When a Si dangling bond (backed by three N) with added H near the interface of SiO2 on Si3N4 (a-Si3N4 side of interface 1, d = 2.0 Å) is calculated with HSE06 (remark: one site in one model; shallow levels aren't counted; a lower structure may be missing), the stable charge state across the a-Si3N4 band gap is 0.00 e.